DFT results

crystal	symmetry	theory	incompressibility [GPa]
orthorhombic MnCoNi4	No. 25	MEAM (force field)	186